Formula, Space group, System, Functional, Remark, Result
CuFeSb, P4/nmm, "(100) slab, CuFeSb termination above CuFeSb", r2SCAN meta-GGA, -, surface energy 1.12 J/m²
M'-LuTaO4, P2/c, interstitial Ta, r2SCAN with HSE06 band edges, -, emission width at 300 K (hole capture at charge +4) 0.71 eV
NaMnC3N3, R-3, "(01-12) slab, N termination above NaC", r2SCAN meta-GGA, -, work function 5.12 eV
half-Heusler ZrNiSn, F-43m, "Sb on Sn's site, in the growth that favours it most", r2SCAN with HSE06 band edges, "further charges may be stable; Its formation energy is below zero at every Fermi level, so either the crystal takes up this defect in bulk, or a competing phase that would limit it isn't listed", formation energy with Fermi level at valence band top (charge +1) -1.03 eV; formation energy with Fermi level at valence band top (charge 0) -0.47 eV
Au2Sr4BaO8, I4/mmm, oxygen vacancy, DD-RSH-CAM, further charges may be stable, transition level above valence band (+2/+1) 0.82 eV; transition level below conduction band (+2/+1) 3.58 eV; transition level above valence band (+1/0) 2.36 eV; transition level below conduction band (+1/0) 2.04 eV
La6BO6N3, Cmcm, "(011) slab, ON (out of LaO2N) termination above LaO (out of LaO2N) and La", r2SCAN meta-GGA, -, theoretical gap at face 1.22 eV
Ca2V2O7(O2), C2/c, "(11-1) surface, ending in Ca over 2 O, from the bulk band edges", r2SCAN meta-GGA, -, electron affinity 3.36 eV
CdSiAsP, I212121, "neutral phosphorus vacancy, P-rich limit", r2SCAN meta-GGA, -, defect formation energy 2.87 eV